Calculated properties

* FePt2Ni6 [C2/m]: EAM (force field) Hill shear modulus 59.90 GPa, modulus of elasticity (Hill average) 162.0 GPa, νH 0.352, longitudinal sound speed in the polycrystalline material 4.534 km s⁻¹, transverse sound velocity vt of the polycrystalline aggregate 2.166 km s⁻¹, θD from the mean sound velocity 321.0 K
* Ta4TiC5 [Immm]: MACE-MPA-0 (machine-learned potential) Hill shear modulus 218.4 GPa, modulus of elasticity (Hill average) 542.9 GPa, νH 0.243, longitudinal sound speed in the polycrystalline material 7.146 km s⁻¹, transverse sound velocity vt of the polycrystalline aggregate 4.164 km s⁻¹, θD from the mean sound velocity 619.0 K
* Zn2SnSiN4 [Pmn2_1, no. 31]: MACE-MPA-0 (machine-learned potential) Hill shear modulus 81.46 GPa, modulus of elasticity (Hill average) 208.3 GPa, νH 0.278, longitudinal sound speed in the polycrystalline material 6.838 km s⁻¹, transverse sound velocity vt of the polycrystalline aggregate 3.790 km s⁻¹, θD from the mean sound velocity 545.9 K
* Mg2Mo4Ni5Rh [I4/mmm, no. 139]: MACE-MPA-0 (machine-learned potential) Hill shear modulus 74.20 GPa, modulus of elasticity (Hill average) 192.0 GPa, maximum phonon frequency at Γ (simulation cell) 347.1 cm^-1, alloy formation enthalpy from the P4/mmm parent compounds MgMo2Rh3 and MgMo2Ni3 12.18 meV per atom, νH 0.294, longitudinal sound speed in the polycrystalline material 5.477 km s⁻¹
* RbNaCuP [P2_1/m, no. 11]: MACE-MPA-0 (machine-learned potential) Hill shear modulus 9.94 GPa, modulus of elasticity (Hill average) 25.28 GPa, maximum phonon frequency at Γ (simulation cell) 341.5 cm^-1, νH 0.272, longitudinal sound speed in the polycrystalline material 3.187 km s⁻¹, transverse sound velocity vt of the polycrystalline aggregate 1.784 km s⁻¹
* CoIn2 [I4/mcm, no. 140]: MACE-MPA-0 (machine-learned potential) Hill shear modulus 43.08 GPa, modulus of elasticity (Hill average) 107.8 GPa, C11 139.7 GPa, C12 65.00 GPa, C13 36.43 GPa, C33 106.7 GPa
* ZnCdAs4 [F222]: DFT (PBEsol) Hill shear modulus 24.47 GPa, modulus of elasticity (Hill average) 63.09 GPa, νH 0.289, longitudinal sound speed in the polycrystalline material 3.765 km s⁻¹, transverse sound velocity vt of the polycrystalline aggregate 2.050 km s⁻¹, θD from the mean sound velocity 240.5 K
* In3AlP2As2 [Fmm2, no. 42]: r2SCAN meta-GGA Hill shear modulus 35.36 GPa, modulus of elasticity (Hill average) 90.38 GPa, νH 0.278, estimated Vickers hardness (empirical correlation) 5.340 GPa, longitudinal sound speed in the polycrystalline material 4.926 km s⁻¹, transverse sound velocity vt of the polycrystalline aggregate 2.732 km s⁻¹
* Pd2CoNiSb8 [P-1, no. 2]: MACE-MPA-0 (machine-learned potential) Hill shear modulus 33.48 GPa, modulus of elasticity (Hill average) 88.85 GPa, maximum phonon frequency at Γ (simulation cell) 239.0 cm^-1, alloy formation enthalpy from the P21/c parent compounds PdNiSb4 and PdCoSb4 -1.640 meV per atom, νH 0.327, longitudinal sound speed in the polycrystalline material 3.977 km s⁻¹
* YNiCu [Pmma, no. 51]: MACE-MPA-0 (machine-learned potential) Hill shear modulus 27.32 GPa, modulus of elasticity (Hill average) 73.99 GPa, νH 0.354, longitudinal sound speed in the polycrystalline material 4.327 km s⁻¹, transverse sound velocity vt of the polycrystalline aggregate 2.055 km s⁻¹, θD from the mean sound velocity 262.3 K
* CoNi4Al3 [Cmmm, no. 65]: SevenNet-0 (machine-learned potential) Hill shear modulus 55.04 GPa, modulus of elasticity (Hill average) 148.5 GPa, maximum phonon frequency at Γ (simulation cell) 362.3 cm^-1, νH 0.349, longitudinal sound speed in the polycrystalline material 5.963 km s⁻¹, transverse sound velocity vt of the polycrystalline aggregate 2.875 km s⁻¹
* NaCl-type BaTe: r2SCAN meta-GGA Hill shear modulus 17.99 GPa, modulus of elasticity (Hill average) 45.14 GPa, C11 72.84 GPa, C12 9.58 GPa, C44 12.10 GPa, νH 0.255
* Sn3S5Se [P31m, no. 157]: SevenNet-l3i5+D3(BJ) (machine-learned potential) Hill shear modulus 18.36 GPa, modulus of elasticity (Hill average) 46.54 GPa, C11 109.1 GPa, C12 40.08 GPa, C13 13.49 GPa, C33 26.95 GPa
* Fe8CoNi [P3m1, no. 156]: EAM (force field) Hill shear modulus 30.97 GPa, modulus of elasticity (Hill average) 85.27 GPa, C11 163.6 GPa, C12 131.4 GPa, C13 54.96 GPa, C33 227.3 GPa
* TlCdInBr6 [P312]: PET-OMAD-S (machine-learned potential) Hill shear modulus 6.28 GPa, modulus of elasticity (Hill average) 16.82 GPa, C11 34.71 GPa, C12 19.27 GPa, C13 12.69 GPa, C33 16.02 GPa
* Co4NiAl5 [P4/mmm, no. 123]: MEAM (force field) Hill shear modulus 98.88 GPa, modulus of elasticity (Hill average) 246.2 GPa, C11 248.1 GPa, C12 101.0 GPa, C13 128.6 GPa, C33 236.8 GPa